First-principles data

formula	space group	case	method	remark	result
tetragonal CoCr2B2	P4/mbm, tetragonal	(101) facet, 7.8 Å film	PBEsol	doubtful	work function 4.5 eV
ZrVSi2O7	C2	-	EV93	-	largest spin moment on one atom 2.574 μB
rhombohedral ordered Mg0.25Hg0.75Se0.25Te0.75	R3m, rhombohedral	S_Te defect (next to 1 Hg and 3 Mg), 1 in 12	HISS	-	theoretical widest gap near the Fermi level 0.394 eV; theoretical gap between filled and empty levels 0.394 eV
Ge3Sn2SiN8	Pm	Bi substituting for Sn (site 1 of 2), 1 in 4	vdW-DF-C09	doubtful: the moment doesn't fit the electron count, so bands are partly filled on this k-mesh	net spin moment of the cell 0.763 μB; largest spin moment on one atom 0.166 μB
tetragonal Ru3Ti2Sc	P4/mmm, tetragonal	neutral V_Sc defect, 54-atom cell	HSE06	doubtful	density of states within about 0.4 eV of the Fermi level 0.325 states/eV per atom
tetragonal ordered Sc0.25Ga0.5Al0.25N	P-4m2, tetragonal	neutral V_Ga defect, 32-atom cell, from the pure elements	r2SCAN	doubtful: the cell, or its vacuum, may be too small for this result	formation energy 6.8 eV
rhombohedral Ti2GeN	R-3m, rhombohedral	(11-20) facet, 6.0 Å film	r²SCAN+SOC	-	density of states within about 0.2 eV of the Fermi level 0.610 states/eV per atom
triclinic Ge2SbAsF10	P1, triclinic	-	SCAN	doubtful	electron effective mass 1.17 electron masses